- HfZrO4 (space group Pc), Ga–W defect pair (Ga_Hf–W_Hf), polar orthorhombic phase, Hf and Zr in alternate (001) planes, charge -1, spin 1, about C1 symmetry, nucleus: Hf with 7 O at 2.04 to 2.26 Å, 3.53 Å from the atom with the most spin: PBEsol on HSE06 geometries net spin on the atom (in its Voronoi cell) 0.005 electrons
- wurtzite GaN (space group P63mc), Sc on Ga's site next to interstitial N, charge 0, spin 1/2, about C1 symmetry, nucleus: Sc with 5 N at 2.01 to 2.16 Å, part of the defect, 2.01 Å from the atom with the most spin: DFT-HSE06 net spin on the atom (in its Voronoi cell) -0.005 electrons, net s spin on the atom (in its PAW sphere) -0.001 electrons, net p spin on the atom (in its PAW sphere) 0.001 electrons, net d spin on the atom (in its PAW sphere) -0.010 electrons
- baddeleyite-type HfO2, C–Sr defect pair (C_O–Sr_Hf), charge -1, spin 1/2, on the O site with 3 Hf at a mean 2.08 Å, about C1 symmetry, nucleus: Hf with 6 O at 2.02 to 2.29 Å and 1 C at 2.25 Å, 2.25 Å from the atom with the most spin: PBEsol on HSE06 geometries net spin on the atom (in its Voronoi cell) 0.017 electrons
- 4H-SiC, Rh in an interstitial position (Rh_i), 4H polytype, charge 0, spin 1/2, about C1 symmetry, nucleus: Si with 4 C at 1.85 to 2.01 Å and 1 Rh at 2.30 Å, 1.93 Å from the atom with the most spin: DFT-HSE06 net spin on the atom (in its Voronoi cell) -0.001 electrons, net s spin on the atom (in its PAW sphere) -0.002 electrons, net p spin on the atom (in its PAW sphere) -0.006 electrons, net d spin on the atom (in its PAW sphere) 0.005 electrons
- cubic diamond (C), substitutional Ga (Ga_C), charge +1, spin 1, about C3v symmetry, nucleus: C with 4 C at 1.53 to 1.54 Å, 3.73 Å from the atom with the most spin, mean of 6 alike: r2SCAN on HSE06 geometries (remark: probably depends on the cell's size) net spin on the atom (in its Voronoi cell) 0.012 electrons
- diamond-cubic Ge, N–vacancy pair (N_Ge–V_Ge), at the measured lattice, charge -2, spin 1/2, about Cs symmetry, nucleus: Ge with 3 Ge at 2.48 to 2.53 Å, with the most spin, mean of 2 alike: r2SCAN on HSE06 geometries (remark: probably depends on the cell's size; sensitive to the k-mesh) net spin on the atom (in its Voronoi cell) 0.158 electrons
- alpha-quartz SiO2 (space group P3221), B–S defect pair (B_Si–S_O), charge +2, spin 1/2, about C1 symmetry, nucleus: Si with 3 O at 1.58 to 1.60 Å and 1 S at 2.36 Å, 2.36 Å from the atom with the most spin: r2SCAN on HSE06 geometries net spin on the atom (in its Voronoi cell) -0.004 electrons
- 2H-AlN, Si–Y defect pair (Si_Al–Y_Al), charge 0, spin 1/2, about C1 symmetry, nucleus: Si with 4 N at 1.76 to 1.87 Å, part of the defect and with the most spin: r2SCAN on HSE06 geometries net spin on the atom (in its Voronoi cell) 0.237 electrons
- rutile SnO2 (space group P42/mnm), F–Zn defect pair (F_O–Zn_Sn), charge 0, spin 1/2, about Cs symmetry, nucleus: Sn with 6 O at 2.06 to 2.07 Å, 4.81 Å from the atom with the most spin, mean of 2 alike: PBEsol on HSE06 geometries net spin on the atom (in its Voronoi cell) 0.000 electrons
- α-Al2O3, La–Cu defect pair (La_Al–Cu_i), charge +3, spin 1, about C1 symmetry, nucleus: O with 4 Al at 1.90 to 2.13 Å and 1 Cu at 1.92 Å, 1.92 Å from the atom with the most spin: r2SCAN on HSE06 geometries net spin on the atom (in its Voronoi cell) 0.163 electrons
- bixbyite Y2O3, Sb substituting for Y (Sb_Y), charge +1, spin 1/2, on the Y site with 6 O at a mean 2.28 Å, about C3 symmetry, nucleus: Y with 6 O at 2.24 to 2.36 Å, 3.52 Å from the atom with the most spin, mean of 3 alike: DD-PBE0 on HSE06 geometries (remark: this charge is never the stable one) net spin on the atom (in its Voronoi cell) 0.005 electrons
- zincblende GaAs, Ta substituting for Ga (Ta_Ga), charge 0, spin 1, about Td symmetry, nucleus: Ga with 4 As at 2.45 to 2.46 Å, 4.04 Å from the atom with the most spin, mean of 12 alike: DFT-HSE06 net spin on the atom (in its Voronoi cell) 0.020 electrons, net s spin on the atom (in its PAW sphere) 0.009 electrons, net p spin on the atom (in its PAW sphere) 0.011 electrons
- cubic GaP, Si–Te defect pair (Si_Ga–Te_P), charge +1, spin 1/2, about C3v symmetry, nucleus: P with 4 Ga at 2.36 Å, 5.52 Å from the atom with the most spin, mean of 3 alike: DFT-HSE06 (remark: this charge is never the stable one) net spin on the atom (in its Voronoi cell) 0.011 electrons, net s spin on the atom (in its PAW sphere) 0.002 electrons, net p spin on the atom (in its PAW sphere) 0.005 electrons
- zincblende SiGe, Se substituting for Si (Se_Si), an ordered alloy, charge +1, spin 1/2, about Td symmetry, nucleus: Ge with 4 Si at 2.40 Å, 6.6 Å from the atom with the most spin, mean of 12 alike: r2SCAN on HSE06 geometries net spin on the atom (in its Voronoi cell) 0.001 electrons
- β-Si3N4, Os substituting for Si (Os_Si), charge +2, spin 1, about Cs symmetry, nucleus: Si with 4 N at 1.71 to 1.79 Å, 3.1 Å from the atom with the most spin, mean of 2 alike: r2SCAN on HSE06 geometries (remark: the ground state is unsure) net spin on the atom (in its Voronoi cell) 0.010 electrons
- rutile (TiO2), Al–F defect pair (Al_Ti–F_O), charge -1, spin 1/2, about C1 symmetry, nucleus: F with 1 Al at 1.91 Å and 2 Ti at 2.18 to 2.20 Å, part of the defect, 4.44 Å from the atom with the most spin: PBEsol on HSE06 geometries net spin on the atom (in its Voronoi cell) 0.000 electrons
- diamond cubic Si, Ga–Te defect pair (Ga_Si–Te_Si), charge 0, spin 1/2, about C3v symmetry, nucleus: Si with 3 Si at 2.33 to 2.34 Å and 1 Te at 2.62 Å, with the most spin, mean of 3 alike: DFT-HSE06 (remark: the cell is far too small for this state; sensitive to the k-mesh) net spin on the atom (in its Voronoi cell) 0.077 electrons, net s spin on the atom (in its PAW sphere) 0.002 electrons, net p spin on the atom (in its PAW sphere) 0.024 electrons, net d spin on the atom (in its PAW sphere) 0.001 electrons
- hexagonal La2O3, F–vacancy defect pair (F_O–V_O), charge -2, spin 3/2, on the O site with 6 La at a mean 2.73 Å and the O site with 4 La at a mean 2.39 Å, about Cs symmetry, nucleus: La with 5 O at 2.35 to 3.02 Å and 1 F at 2.91 Å, with the most spin, mean of 2 alike: DFT-HSE06 (remark: the ground state is unsure) net spin on the atom (in its Voronoi cell) 0.384 electrons, net s spin on the atom (in its PAW sphere) 0.005 electrons, net p spin on the atom (in its PAW sphere) 0.016 electrons, net d spin on the atom (in its PAW sphere) 0.133 electrons, net f spin on the atom (in its PAW sphere) 0.021 electrons
- beta-Ga2O3 (space group C2/m), Fe on Ga's site next to Zn on Ga's site, charge +2, spin 3, on the Ga site with 4 O at a mean 1.84 Å and the Ga site with 6 O at a mean 2.00 Å, about C1 symmetry, nucleus: Fe with 6 O at 1.78 to 2.16 Å, part of the defect and with the most spin: r2SCAN on HSE06 geometries (remark: the ground state is unsure) net spin on the atom (in its Voronoi cell) 3.416 electrons
- zincblende InP (space group F-43m), Na substituting for In (Na_In), charge -1, spin 1/2, about C3v symmetry, nucleus: P with 4 In at 2.56 Å, 3.86 Å from the atom with the most spin, mean of 3 alike: DD-PBE0 on HSE06 geometries net spin on the atom (in its Voronoi cell) 0.052 electrons
- monoclinic ZrO2, Nb–Y defect pair (Nb_Zr–Y_Zr), charge +1, spin 1/2, about C1 symmetry, nucleus: Y with 7 O at 2.18 to 2.36 Å, part of the defect, 2.36 Å from the atom with the most spin: DD-PBE0 on HSE06 geometries net spin on the atom (in its Voronoi cell) -0.005 electrons